Simulation summary

| formula | space group | functional | remark | result |
|---|---|---|---|---|
| CoAl₁₅Ge₁₆O₄₈ | P312 | r2SCAN | - | formation enthalpy -2.40 eV atom⁻¹ |
| Si₅₃C | F4̄3m | HSE06 | - | formation enthalpy 0.03 eV atom⁻¹ |
| Sr₃AgMg₈(PO₄)₈ | P1̄ | PBE0 | the magnetic order is undecided | net magnetic moment μ 0.02 μB/atom |
| IrSi₃P₃ | P1 | r²SCAN+rVV10 | - | formation enthalpy -0.42 eV atom⁻¹ |
| Sc₅In | Cmmm | r2SCAN | - | shear modulus 40 GPa; elastic modulus (E) 99 GPa |
| Ca₂MnF₆ | P3̄m1 | r²SCAN+U | - | net magnetic moment μ 0.00 μB/atom |
| ditungsten boride | I4/mcm | a learned potential, on slabs that it relaxed and DFT didn't | - | Wulff-averaged surface energy from slabs optimized by a machine learning interatomic potential without DFT relaxation 3.82 J/m^2; fractional contribution of the dominant facet family to the Wulff surface area, using MLFF-relaxed rather than DFT-relaxed slabs 57 %; flatness of the equilibrium crystal shape from slabs relaxed with a machine-learning potential rather than DFT 1.01; elongation of the equilibrium crystal shape from slabs relaxed with a machine-learned potential rather than DFT 1; sphericity of the equilibrium crystal shape from slabs relaxed with a machine-learning potential rather than DFT 0.97 |
| Bi₂TeO₆ | Cmce | the Wannier-Mott model (on r²SCAN's masses and permittivity) | by the Wannier-Mott model | theoretical excitonic binding energy entering the optical bandgap 0.22 eV |